Calculations on cubic perovskite VSrO$_{3}$ with r2SCAN meta-GGA yield a calculated energy band gap of 0.00 eV.

Calculations on tetragonal Cu$_{3}$Pt$_{4}$Mn [#139] with r2SCAN meta-GGA yield a net magnetic moment μ of 0.00 μB per atom.

With r2SCAN+U+rVV10, we obtain for Ca3Mo2O7 [Cc] a modulus of elasticity in shear of 67 GPa and a modulus of elasticity of 177 GPa.

With r2SCAN meta-GGA, we obtain for tetragonal TaYSi [#129] a modulus of elasticity in shear of 62 GPa and a modulus of elasticity of 157 GPa.

With r2SCAN+rVV10, we obtain for a (311)-oriented surface of rocksalt SnSe a surface energy γ of 0.35 J m-2.

With r2SCAN meta-GGA, we obtain for cubic HgCu$_{4}$Er [#216] an atomic volume of 14.9 Å³/atom.

With HSE06 hybrid DFT, we obtain for CdIn4Sb4S [Imm2] a calculated energy band gap of 0.30 eV.

With HSE06 hybrid DFT, we obtain for triclinic HgAg$_{2}$GeSe$_{4}$ [#1] a calculated direct gap E$_{g}$^dir of 1.18 eV and a calculated band gap including spin-orbit coupling of 1.11 eV.